Computed values

When Mn2Pd3 in I4/mmm is calculated with revTPSS, the magnetic moment per atom is 0.00 μB per atom.
When Be₂HgTe₃ in Cc is calculated with HSE06, the volume is 25.9 Å3/atom.